Within DFT-PBEsol, Ruddlesden-Popper Ca4Zr3O10 ((001) film at +2% biaxial strain, space group Pc, the ideal Ruddlesden-Popper cell's axes a ≤ b) (remark: not checked against measurements; the Ruddlesden-Popper cell can't hold tilts that may lower it; the cell is polar, so this may be a frozen ferroelectric's response) is found to have a polarization P from ionic displacements and formal charges of 23.1 μC/cm².